1. InGa7O12 [#2]: r2SCAN highest longitudinal-optic (LO) polar mode frequency 786 cm-1
2. Hg2CdS3 [#9]: r2SCAN + SOC (remark: The undoped crystal's own electrons and holes change the coefficient by 10 μV/K or more up to 10¹⁹ per cm³ at 600 K and up to 10¹⁹ at 900 K, and the second set's often at heavier doping and lower temperature too. Those values, of which some even have their sign reversed, hang on the gap, and on giving electrons and holes the same relaxation time. r2SCAN usually makes a gap too narrow. HSE06 gives these bands a gap of 0.94 eV) Seebeck coefficient S of the undoped material in its most conductive direction at 300 K -458 μV K⁻¹, Seebeck coefficient S of the undoped material in its most conductive direction at 600 K -206 μV K⁻¹, Seebeck coefficient S of the undoped material in its most conductive direction at 900 K -132 μV K⁻¹, intrinsic S at T = 300 K along the principal axis with the second-largest σ -460 μV K⁻¹, intrinsic S at T = 600 K along the principal axis with the second-largest σ -206 μV K⁻¹, intrinsic S at T = 900 K along the principal axis with the second-largest σ -131 μV K⁻¹
3. LaCo3O6 [C2/m], at 300 K: r2SCAN+U a-axis phonon thermal conductivity κph 44 W/(m·K), κ_lat (b axis) 35 W/(m·K), lattice part of the thermal conductivity along c 14 W/(m·K)
4. RbIO2F2 [Pca21]: r2SCAN (remark: signs depend on the cell's orientation) linear electrooptic coefficient r33 (electronic only) 3.09 pm/V, linear electrooptic coefficient r42 (electronic only) 0.44 pm/V, linear electrooptic coefficient r13 (electronic only) 0.06 pm/V, linear electrooptic coefficient r23 (electronic only) 0.47 pm/V, linear electrooptic coefficient r51 (electronic only) 0.06 pm/V
5. MnCu7 [#225]: r2SCAN absolute Raman efficiency of the dominant peak 0 ×10⁻⁹ per cm per sr, Raman scattering efficiency integrated over the whole spectrum 0 ×10⁻⁹ per cm per sr
6. C3H3F3NNaO3S [#62]: r2SCAN+rVV10 average on-site force constant of Na 50 N/m, average on-site force constant of C 829 N/m, average on-site force constant of O 394 N/m, average on-site force constant of N 664 N/m, average on-site force constant of H 226 N/m, average on-site force constant of S 1276 N/m
7. TaVO4 [P21/c]: r2SCAN+U and HSE06 static dielectric constant 61.8
8. Ba2TiSe3S [#71], conduction electrons: r2SCAN + SOC (remark: The undoped crystal's own electrons and holes change the coefficient by 10 μV/K or more up to 10¹⁹ per cm³ at 300 K, up to 10²⁰ at 600 K and up to 10²⁰ at 900 K, and the second set's often at heavier doping and lower temperature too. Those values hang on the gap, and on giving electrons and holes the same relaxation time. r2SCAN usually makes a gap too narrow. HSE06 gives these bands a gap of 0.36 eV) thermoelectric power at 600 K and a carrier density of 1e+18 cm⁻³ -29 μV K⁻¹, thermoelectric power at 600 K and a carrier density of 1e+19 cm⁻³ -37 μV K⁻¹, thermoelectric power at 600 K and a carrier density of 1e+20 cm⁻³ -72 μV K⁻¹
9. Cs2LiVO4 [Cmc21]: r2SCAN maximum harvesting FOM (e31,f)²/(ε_0ε_r) 0.23 GPa
10. NiN2Se2 [#12]: r2SCAN+rVV10 (remark: without LO-TO splitting) highest phonon wavenumber at q = 0 (without LO–TO splitting) 2395 cm-1
11. Cs2HgPdCl6 [#139], p-type conduction: HSE06 + SOC peak τ-scaled power factor σS²/τ at 300 K 9.0 ×10¹⁰ W/(m K² s), peak τ-scaled power factor σS²/τ at 600 K 21 ×10¹⁰ W/(m K² s), peak τ-scaled power factor σS²/τ at 900 K 31 ×10¹⁰ W/(m K² s)
12. BaYS2F [P4/mmm], electrons: HSE06 + SOC thermoelectric power at 600 K and a carrier density of 1e+18 cm⁻³ -493 μV K⁻¹, thermoelectric power at 600 K and a carrier density of 1e+19 cm⁻³ -298 μV K⁻¹, thermoelectric power at 600 K and a carrier density of 1e+20 cm⁻³ -126 μV K⁻¹
13. CoPdP [#129]: r2SCAN one-dimensional rms displacement of Co atoms at 0 K 0.037 Å, one-dimensional rms displacement of Pd atoms at 0 K 0.040 Å, one-dimensional rms displacement of P atoms at 0 K 0.044 Å
14. ilmenite-type ZnGeO3 [R-3]: r2SCAN dE_g/dT at 300 K -0.78 meV/K, zero-point motion correction to the bandgap -522 meV, Eg(300 K) − Eg(static lattice) -644 meV, change in band gap from 0 to 300 K -122 meV, mean optical dielectric constant 4.00
15. Ti8O13 [R-3]: r2SCAN+U formation enthalpy -3.17 eV atom⁻¹
16. SrYSn6 [P4/mmm]: PBEsol + SOC Drude plasma frequency 5.9 eV, root-mean-square Fermi velocity 0.86 ×10⁶ m/s, logarithmic average phonon frequency ω_log 8.6 meV, Allen–Dynes root-mean-square phonon frequency ω2 10 meV, electron-phonon coupling constant λ times mean square phonon energy 74 meV², median phonon energy weighted by α²F(ω)/ω 8.5 meV